Calculated properties

Lu2NiO4 (Fmmm, No. 69); r²SCAN+rVV10; magnetic moment 0.00 μB/atom
AgTlVF6 (F-43m), -3% biaxial strain in the (111) plane; DFT-PBEsol; magnetic moment 0.11 μB/atom